Simulation summary

rhombohedral CsKBr₂ (space group R3̄m, no. 166), at 3 GPa; DFT-r2SCAN; calculated smallest direct gap 5.290 eV
hexagonal YPtAs (space group P6₃mc, no. 186); DFT-PBEsol (remark: without LO-TO splitting); top optical phonon 219 cm-1
tetragonal HfZrB₂ (space group P4/mmm, no. 123); DFT (LDA); density of states within about 0.2 eV of the Fermi level 0.553 states/eV per atom; mean Fermi velocity 6.598 10⁵ m/s
tetragonal Ba₃SiO₅ (space group I4/mcm, no. 140); r²SCAN+D3(BJ); calculated smallest direct gap 4.008 eV
rhombohedral YAsO₃ (space group R3m, no. 160); TM; volume 17.2 Å³/atom
rhombohedral Ti₂InS (space group R3m, no. 160); PET-MAD-S 1.6 (machine-learned potential); shear modulus (Hill average) 54.97 GPa; Young's modulus (Hill average) 141.0 GPa; elastic constant C11 174.4 GPa; elastic constant C12 67.97 GPa; elastic constant C13 79.01 GPa; elastic constant C33 174.3 GPa
monoclinic MgZnPbSnS₄ (space group P2/m, no. 10), -1.2% uniaxial strain along [010]; DFT-PBEsol (remark: without LO-TO splitting); top optical phonon 261 cm-1
rhombohedral SrAg₂Cu (space group R3m, no. 160); DFT-PBEsol; volume 22.6 Å³/atom